Simulation summary

Q: What does DFT-LDA give for hexagonal WMo3Co4 (#187)?
A: The spin polarization around the Fermi energy is -6.96 %.

Task: estimate the GGA-PBEsol result for hexagonal FeCo5 (#187) (remark: doubtful).
Answer: spin polarization around the Fermi energy -41.06 %